With r2SCAN, we obtain for LaCeCu2Ge2 in P-3m1 a resistivity times mean free path along worst axis of 198 ×10⁻¹⁶ Ω m² and a spin polarisation of current of 1 %. With r2SCAN, we obtain for the La-Mg-In compound La4Mg3In in R-3m an electrons per atom (filled shells, In 5p) of 2.3 and a band centre from the Fermi level (filled shells, In 5p) of -1.37 eV.